Calculated properties

Task: estimate the r²SCAN+rVV10 result for the reaction InCp → In* + C5H5* (InCp = (cyclopentadienyl)indium) on amorphous Al2O3 with 7.2 OH/nm² (supercell area of 1.11 nm²) (remark: not checked against measurements; one patch of a glass that a learned potential made; other bonds change too; the slab has a lower form).
Answer: ΔE_rxn (separated reactants → adsorbed products) -0.11 eV

Task: estimate the HSE06-D3(BJ)//r²SCAN+rVV10 result for the reaction SnCl4(g) → SnCl3* + Cl* (dissociative adsorption) at the two atoms of the upper terrace's last dimer (bare Si and bare Si) on otherwise H-terminated Si(001)-(2×1) with rebonded SB steps (surface supercell of 4.73 nm²) (remark: not checked against measurements; a bare dimer is flat rather than buckled in some state).
Answer: overall reaction energy, from the separated reactants to the product -3.36 eV

Task: estimate the rev-vdW-DF2 result for the elementary step *SiHCl2 → *SiHCl + *Cl on tetragonal-phase MoSi2(110) with mixed Mo/Si termination (remark: not checked against measurements).
Answer: Δ_rE for separately adsorbed species -0.27 eV

Q: What does RPBE//rev-vdW-DF2 give for the reaction SiF2I2* → SiFI2* + F* on Si-terminated C49-TiSi2(021) (axes a < c < b) (remark: not checked against measurements)?
A: The Δ_rE for separately adsorbed species is -0.28 eV.

Task: estimate the r²SCAN+rVV10//rev-vdW-DF2 result for bond scission in Ta(CH3)(NH3)Cl2* to give Ta(NH3)Cl2* and CH3* on the N-terminated ε-TaN(10-11) slab (remark: this method puts whole depositions too far uphill).
Answer: Δ_rE for separately adsorbed species -0.48 eV

Task: estimate the rev-vdW-DF2 result for CHNH* → HCN* + H* on Mo(110) (remark: not checked against measurements).
Answer: Δ_rE for separately adsorbed species -0.67 eV

Task: estimate the r²SCAN+rVV10//rev-vdW-DF2 result for the reaction Zn(C2H5)* + H* → Zn* + C2H6* on Ni(111) (remark: this method puts whole depositions too far uphill).
Answer: Δ_rE for separately adsorbed species 0.06 eV

Task: estimate the optB88-vdW//rev-vdW-DF2 result for the reaction Rh(hfac)(CO)* → Rh(hfac)* + CO* on Rh(111) (hfac: hexafluoroacetylacetonate) (remark: this method puts whole depositions too far uphill).
Answer: Δ_rE for separately adsorbed species 0.31 eV

Q: What does rev-vdW-DF2 give for the reaction Ti(CH3CH(CH2)CH3)(CH3)Cl2* + H* → Ti(CH3)Cl2* + CH3CH(CH3)CH3* on Al-terminated γ-TiAl(110) (remark: this method puts whole depositions too far uphill)?
A: The Δ_rE for separately adsorbed species is 0.08 eV.

Q: What does optB88-vdW//r²SCAN+rVV10 give for the reaction RuCp2 → C10H9Ru* + H* (by C-H scission; RuCp2 = bis(cyclopentadienyl)ruthenium) at a full inhibitor layer of 3-hexyne (bound by hexyne → C6H9* + ½ H2; 2.7 per nm²), less one molecule per cell, on bare Cu(111) surface (supercell area of 1.48 nm²) (remark: not checked against measurements; the inhibitors move aside, over an unknown barrier)?
A: The ΔE_rxn (separated reactants → adsorbed products) is -0.27 eV.

Task: estimate the r²SCAN+rVV10//rev-vdW-DF2 result for CH3CH2O* → CH3CHO* + H* on Ru(0001) (remark: not checked against measurements).
Answer: Δ_rE for separately adsorbed species -0.02 eV

Q: What does RPBE//rev-vdW-DF2 give for CH2NH2* → CH2NH* + H* on the Sc/Si-terminated ScSi(010) surface (lattice constants c < a < b) (remark: not checked against measurements)?
A: The Δ_rE for separately adsorbed species is 0.02 eV.

Q: What does rev-vdW-DF2//r²SCAN+rVV10 give for the etch step (*O)3SiF + HF(g) + HF(g) → (*O)2SiF2 + *OH + HF(g) (HF breaking the Si-O back bond, with a second HF as the proton's relay) on amorphous SiO2 terminated with free OH groups at 1.4 per nm² (cleavage of the 1.65 Å bond of the Si initially coordinated by F at 1.58 Å and O at 1.63, 1.63 and 1.65 Å, cell area 1.45 nm²) (remark: not checked against measurements; one patch of a glass that a learned potential made; one site of one small amorphous model; other bonds change too; the surface is metastable, as it has a lower form)?
A: The net energy change from isolated reactants to isolated products is -1.78 eV, the reaction energy before product desorption (relative to isolated reactants) is -2.24 eV and the energy required to desorb the volatile reaction product is 0.45 eV.

Task: estimate the r²SCAN+rVV10 result for the reaction O-H* + HfCp(NMe2)3 → O-Hf(C5H5)(NMe2)2* + HNMe2 (HfCp(NMe2)3 = (cyclopentadienyl)tris(dimethylamido)hafnium) at a full inhibitor layer of 3-hexyne (bound by hexyne + H* → C6H11*; 2.5 per nm²), less one molecule per cell, on amorphous HfO2 with 6.7 OH/nm² (supercell area of 1.19 nm²) (remark: not checked against measurements; a spectator ligand has slipped on or left its metal; one patch of a glass that a learned potential made).
Answer: ΔE_rxn (separated reactants → adsorbed products) -0.98 eV

Task: estimate the optB88-vdW//r²SCAN+rVV10 result for the reaction FC6H4NH2 → C6H5FN* + H* (by C-H scission) on bare W(110) surface (supercell area of 1.13 nm²) (remark: not checked against measurements).
Answer: ΔE_rxn (separated reactants → adsorbed products) -2.84 eV

Q: What does rev-vdW-DF2 give for the reaction Al(CH3CH(CH2)CH3)(dmap)* → Al(dmap)* + CH3CH(CH2)CH3* on Al-terminated θ-CuAl2(001) (dmap: 1-dimethylamino-2-propoxide) (remark: this method puts whole depositions too far uphill)?
A: The Δ_rE for separately adsorbed species is 0.32 eV.